Simulation summary

Within MACE-MPA-0 (machine-learned potential), TaNb3Cr4B8 [Cm, No. 8] is found to have an enthalpy of formation of -0.6 eV per atom. Within DFT-PBEsol, anti-B-sesquioxide-type Mg3N2 [C2/m] is found to have an enthalpy of formation of -0.7 eV per atom. As measured, Mg3N2 (cubic, Ia-3) has a formation enthalpy of -461.5 kJ/mol, or -0.9566 eV/atom (298 K).